Q: What does G0W0 from r2SCAN, plus r2SCAN's shift by spin-orbit coupling give for RuIn3 [P42/mnm, tetragonal] (using the r²SCAN-relaxed structure)?
A: The calculated Eg (direct) is 0.90 eV.

When Mg2SiO4 (Pnma) is measured, the band gap is 8.8 eV (forsterite, 298 K, approximate value).
Task: estimate the QSGW result for forsterite (Mg2SiO4) [Pnma, orthorhombic] (using the r²SCAN-relaxed structure).
Answer: calculated Eg (direct) 9.97 eV